First-principles data

## wurtzite AlN (10$\bar{1}$0) slab model (space group P63mc, 6 cation layers, no substrate), dopants in the surface cation layer: 1 Ga for Al in a bare 3×2 cell of 92 Å²
r²SCAN on r²SCAN+rVV10 geometries results
remark: the same calculation in r2SCAN+rVV10 missed its lab check
segregation energy of Ga from the film's middle, negative if favorable: -0.361 eV per Ga